crystal & symmetry & case & functional & electronic density of states near the Fermi level (within about 0.2 eV) [states/eV per atom] \\
\hline
Ta2Cr3C2N3 & P3m1 & - & DFT-LDA & 0.256 \\
A15 V$_{3}$Au & - & (111) in-plane biaxial strain of +1.5% & HSE12 & 0.391 \\
Ni$_{4}$CuAl$_{3}$ & Pmmm, #47 & - & r2SCAN meta-GGA & 0.570 \\
Al$_{4}$NP$_{2}$Sb & Amm2, #38 & - & DFT (PBEsol) & 0.181 \\